defect zinc-blende Si3P4, mobile electrons / HSE06+SOC / thermoelectric power (TEP) at room temperature with doping of 1e+18 per cubic centimetre: -497 μV/K / thermoelectric power (TEP) at room temperature with doping of 1e+19 per cubic centimetre: -301 μV/K / thermoelectric power (TEP) at room temperature with doping of 1e+20 per cubic centimetre: -125 μV/K / thermoelectric power (TEP) at room temperature with doping of 1e+21 per cubic centimetre: -37 μV/K
IrSbSe4 [C2/m] / r²SCAN and r²SCAN+rVV10 / static k value: 17.7
CdMg3O4 [Pmn21] / r2SCAN / constant-volume specific heat capacity at 298 K: 0.604 J/(g K)
Au2PtMg3 [P4/mmm] / PBEsol+SOC / unscreened plasma energy ħω_pl: 7.2 eV / root-mean-square Fermi velocity: 1.03 ×10⁶ m/s / ħω_ln: 7.1 meV / Allen–Dynes root-mean-square phonon frequency ω2: 13 meV / product λ⟨ω²⟩ of electron-phonon coupling strength and mean-square phonon energy: 63 meV² / phonon energy at 50% of the integrated e-ph coupling strength λ: 7.2 meV
AlGaIn2Te4 [C2], mobile electrons / HSE06+SOC / maximum PF/τ at room temperature: 40 ×10¹⁰ W/(m K² s) / maximum PF/τ at 600 K: 80 ×10¹⁰ W/(m K² s) / maximum PF/τ at 900 K: 100 ×10¹⁰ W/(m K² s)
manganotapiolite (Ta2MnO6), at T = 300 K / r²SCAN+U / median MFP of heat-carrying phonons: 21 nm / median heat-carrier speed: 2.8 km s⁻¹ / median phonon scattering time for heat-carrying modes: 6.5 ps
inverse trirutile Cr2WO6 [P42/mnm], at 600 K / r²SCAN+U / lattice thermal conductivity along the a axis within a single 100 nm grain: 7.2 W/(m·K) / grain-interior phonon thermal conductivity parallel to b at 100 nm grain size: 7.2 W/(m·K) / lattice contribution to the thermal conductivity along c within one grain of size 100 nm: 7.0 W/(m·K)
Al3Cu2PtZr3 [P-62m] / PBEsol+SOC / plasma energy ħω_p along a: 2.1 eV / Drude plasma energy ħω_p in the c direction: 2.7 eV
Mg2BN2Cl [Pbca], at T = 600 K / r2SCAN / lattice thermal conductivity along the a axis within a single 100 nm grain: 1.3 W/(m·K) / grain-interior phonon thermal conductivity parallel to b at 100 nm grain size: 1.6 W/(m·K) / lattice contribution to the thermal conductivity along c within one grain of size 100 nm: 1.6 W/(m·K)
SnSrF4 [P4/nmm] / HSE06 / optical permittivity ε_opt: 2.99 / refractive index n: 1.73 / birefringence Δn: 0.120 / below-gap reflectance: 0.071 / electronic contribution to the polarizability: 8.76 Å³ per formula unit
GaCdAsS [R3m], hole transport / HSE06+SOC / thermoelectric power (TEP) at 900 K with doping of 1e+18 per cubic centimetre: 599 μV/K / thermoelectric power (TEP) at 900 K with doping of 1e+19 per cubic centimetre: 404 μV/K / thermoelectric power (TEP) at 900 K with doping of 1e+20 per cubic centimetre: 228 μV/K / thermoelectric power (TEP) at 900 K with doping of 1e+21 per cubic centimetre: 92 μV/K
TiNa2O3 [C2/c], at T = 300 K / r2SCAN / cubic force at classical thermal amplitudes (% of harmonic): 17 / percentage of the inverse lifetime of heat-carrying phonons due to four-phonon collisions: 7 / Wigner coherence term as a percentage of total κL: 6
Sr3BaSb2O [I4mm], hole transport / HSE06+SOC / thermoelectric power (TEP) at room temperature with doping of 1e+18 per cubic centimetre: 416 μV/K / thermoelectric power (TEP) at room temperature with doping of 1e+19 per cubic centimetre: 225 μV/K / thermoelectric power (TEP) at room temperature with doping of 1e+20 per cubic centimetre: 67 μV/K / thermoelectric power (TEP) at room temperature with doping of 1e+21 per cubic centimetre: 21 μV/K
CoHfF6 [R-3] / r²SCAN+U / maximum phonon wavenumber: 651 cm^-1 / mean vibrational frequency: 266 cm^-1 / Debye temperature from the mean phonon frequency: 510 K / maximum phonon gap: 127 cm^-1 / zero-point energy correction: 49.5 meV per atom / constant-volume specific heat capacity at 298 K: 0.481 J/(g K)
AlTeS3 [P21/c], at 300 K / r²SCAN+rVV10 / median speed of the phonons responsible for heat conduction along the easiest heat-flow direction: 1.4 km s⁻¹ / median lifetime of heat-carrying phonons along the direction of highest thermal conductivity: 3.0 ps
La4O4SeS2 [Amm2], at T = 300 K / r2SCAN / lattice thermal conductivity κL in the a direction: 6.9 W/(m·K) / lattice thermal conductivity along [010]: 8.0 W/(m·K) / lattice thermal conductivity κl in the c direction: 3.9 W/(m·K)
Li3AlMo2O14As2 [P-1], mobile electrons / HSE06+SOC / thermoelectric power (TEP) at 900 K with doping of 1e+18 per cubic centimetre: -794 μV/K / thermoelectric power (TEP) at 900 K with doping of 1e+19 per cubic centimetre: -595 μV/K / thermoelectric power (TEP) at 900 K with doping of 1e+20 per cubic centimetre: -397 μV/K / thermoelectric power (TEP) at 900 K with doping of 1e+21 per cubic centimetre: -198 μV/K
SnMnF4 [P-1] / r²SCAN+U / minimum manganese–fluorine bond distance d_min: 2.07 angstrom / minimum tin–fluorine bond distance d_min: 2.11 angstrom
ScLu3O6 [R-3], at T = 600 K / r2SCAN / cubic force at classical thermal amplitudes (% of harmonic): 20 / percentage of the inverse lifetime of heat-carrying phonons due to four-phonon collisions: 5 / Wigner coherence term as a percentage of total κL: 9
Mg2CaSbAs [P3m1] / r²SCAN+rVV10 and r²SCAN / mean polar LO phonon energy: 30 meV
InScSe2 [R-3m] / r²SCAN+rVV10 / lattice vibrational free energy at 50 K: 22 meV per atom / lattice vibrational free energy at 100 K: 15 meV per atom / lattice vibrational free energy at 200 K: -13 meV per atom / lattice vibrational free energy at 298 K: -51 meV per atom / lattice vibrational free energy at 600 K: -214 meV per atom / lattice vibrational free energy at 1000 K: -490 meV per atom
VCa2O4Cl [Pbcm], at T = 300 K / r2SCAN / lattice thermal conductivity κL in the a direction: 1.6 W/(m·K) / lattice thermal conductivity along [010]: 2.8 W/(m·K) / lattice thermal conductivity κl in the c direction: 1.8 W/(m·K)
NbS4 [C2/c], at T = 600 K / r²SCAN+rVV10 / lattice thermal conductivity κL in the a direction: 5.5 W/(m·K) / lattice thermal conductivity along [010]: 0.53 W/(m·K) / lattice thermal conductivity κl in the c direction: 0.66 W/(m·K)
AlLi3F6 [Pna21] / r2SCAN (remark: signs depend on the cell's orientation) / piezoelectric strain coefficient d15: 1.0 pC/N / piezoelectric strain coefficient d24: -4.2 pC/N / piezoelectric strain coefficient d31: -0.2 pC/N / piezoelectric strain coefficient d32: -1.3 pC/N / piezoelectric strain coefficient d33: 0.4 pC/N